{"formula": "Zr2Co3Cu", "sg": "P63/mmc", "xc": "DFT-r2SCAN", "Curie temperature [K]": 492}
{"formula": "NiAuO2", "sg": "R-3m", "xc": "DFT-r2SCAN", "Curie temperature [K]": 176, "magnetic transition temperature (MFA) [K]": 200, "Curie–Weiss temperature [K]": 200, "spin wave (SW) bandwidth W_SW [meV]": 138}
{"formula": "MgNi2", "sg": "P63/mmc", "xc": "DFT-r2SCAN", "Curie temperature [K]": 144, "magnetic transition temperature (MFA) [K]": 232, "Curie–Weiss temperature [K]": 231, "spin wave (SW) bandwidth W_SW [meV]": 597}
{"formula": "LiAc2MnO6", "sg": "Fm-3m", "xc": "DFT-r2SCAN", "Curie temperature [K]": 167, "magnetic transition temperature (MFA) [K]": 188, "Curie–Weiss temperature [K]": 188, "spin wave (SW) bandwidth W_SW [meV]": 62}
{"formula": "SrEuGe2N4", "sg": "I-4", "xc": "r2SCAN+U", "Curie temperature [K]": 3.2, "magnetic transition temperature (MFA) [K]": 4.2, "Curie–Weiss temperature [K]": 4.2, "magnon stiffness constant D [meV Å²]": 1.4}
{"formula": "Ruddlesden–Popper Sr2LaMn2O7", "xc": "DFT-r2SCAN", "Curie temperature [K]": 271, "magnetic transition temperature (MFA) [K]": 425, "Curie–Weiss temperature [K]": 425, "spin wave (SW) bandwidth W_SW [meV]": 102, "magnon stiffness constant D [meV Å²]": 141, "micromagnetic exchange stiffness [pJ/m]": 2.6}
{"formula": "NaPtF6", "sg": "R-3", "xc": "DFT-r2SCAN", "Curie temperature [K]": 28, "magnetic transition temperature (MFA) [K]": 36, "Curie–Weiss temperature [K]": 36, "spin wave (SW) bandwidth W_SW [meV]": 25, "magnon stiffness constant D [meV Å²]": 88, "micromagnetic exchange stiffness [pJ/m]": 0.31}
{"formula": "VRh4Zn3", "sg": "Pmmm", "xc": "DFT-r2SCAN", "Curie temperature [K]": 81, "magnetic transition temperature (MFA) [K]": 99, "Curie–Weiss temperature [K]": 99, "magnon stiffness constant D [meV Å²]": 1150, "micromagnetic exchange stiffness [pJ/m]": 1.6}
{"formula": "Sr2TiIrO6", "sg": "Fm-3m", "xc": "DFT-r2SCAN", "Curie temperature [K]": 163, "magnetic transition temperature (MFA) [K]": 278, "Curie–Weiss temperature [K]": 278, "spin wave (SW) bandwidth W_SW [meV]": 216}
{"formula": "Ba2GdO4", "sg": "I4/mmm", "xc": "DFT-r2SCAN", "Curie temperature [K]": 249, "magnetic transition temperature (MFA) [K]": 315, "Curie–Weiss temperature [K]": 315}
{"formula": "Ti2MnGa2", "sg": "P4/mbm", "xc": "DFT-r2SCAN", "Curie temperature [K]": 636}
{"formula": "Sr2PtScO6", "sg": "C2/m", "xc": "DFT-r2SCAN", "Curie temperature [K]": 137, "magnetic transition temperature (MFA) [K]": 200, "Curie–Weiss temperature [K]": 200, "spin wave (SW) bandwidth W_SW [meV]": 155}
{"formula": "Ba3Fe2ScO9", "sg": "P-3m1", "xc": "DFT-r2SCAN", "Curie temperature [K]": 273}
{"formula": "Ti8Mo2Fe", "sg": "C2/m", "xc": "DFT-r2SCAN", "Curie temperature [K]": 238, "magnetic transition temperature (MFA) [K]": 307, "Curie–Weiss temperature [K]": 307}
{"formula": "Eu3(BO3)2", "sg": "C2/c", "xc": "r2SCAN+U", "Curie temperature [K]": 24, "magnetic transition temperature (MFA) [K]": 35, "Curie–Weiss temperature [K]": 34, "spin wave (SW) bandwidth W_SW [meV]": 4.7, "magnon stiffness constant D [meV Å²]": 5.4, "micromagnetic exchange stiffness [pJ/m]": 0.31}
{"formula": "Ti2PdAuAl2", "sg": "P-6m2", "xc": "DFT-r2SCAN", "Curie temperature [K]": 115, "magnetic transition temperature (MFA) [K]": 223, "Curie–Weiss temperature [K]": 223}
{"formula": "ScMn2", "sg": "Cmcm", "xc": "DFT-r2SCAN", "Curie temperature [K]": 858, "magnetic transition temperature (MFA) [K]": 1650, "Curie–Weiss temperature [K]": -1180}
{"formula": "NiRh3Ga", "sg": "Cmcm", "xc": "DFT-r2SCAN", "Curie temperature [K]": 187, "Curie–Weiss temperature [K]": 177}
{"formula": "Sc2Ga", "sg": "P63/mmc", "xc": "DFT-r2SCAN", "Curie temperature [K]": 179}
{"formula": "Ba2SrRuO6", "sg": "Fm-3m", "xc": "DFT-r2SCAN", "Curie temperature [K]": 88}
{"formula": "Fe2AlSi", "sg": "P4/mmm", "xc": "DFT-r2SCAN", "Curie temperature [K]": 19, "magnetic transition temperature (MFA) [K]": 21, "Curie–Weiss temperature [K]": 21}
{"formula": "CrRu6Ga5", "sg": "Immm", "xc": "DFT-r2SCAN", "Curie temperature [K]": 90, "magnetic transition temperature (MFA) [K]": 112, "Curie–Weiss temperature [K]": 112, "spin wave (SW) bandwidth W_SW [meV]": 39}
{"formula": "A-site-ordered perovskite YCu3Mn4O12", "xc": "DFT-r2SCAN", "Curie temperature [K]": 307, "magnetic transition temperature (MFA) [K]": 349, "Curie–Weiss temperature [K]": 349, "spin wave (SW) bandwidth W_SW [meV]": 90, "magnon stiffness constant D [meV Å²]": 334, "micromagnetic exchange stiffness [pJ/m]": 7.0, "measured": "Curie temperature = 400 K"}
{"formula": "PbEu(OH)2Br2", "sg": "Cm", "xc": "r2SCAN+U", "Curie temperature [K]": 1.1, "spin wave (SW) bandwidth W_SW [meV]": 0.19, "magnon stiffness constant D [meV Å²]": 0.58, "micromagnetic exchange stiffness [pJ/m]": 0.01}